Task: estimate the HSE06 fit to orders result for TlBiNiMnO6 (space group Pc) (transition: Curie).
Answer: mean-field estimate of the Curie point from J$_{ij}$ fitted to HSE06 spin-configuration energies 197 K, Curie-Weiss temperature from HSE06 energy mapping 183 K, spin-wave bandwidth (HSE06, total-energy mapping) 90 meV and D$_{sw}$ (HSE06 energy mapping) 93 meV Å²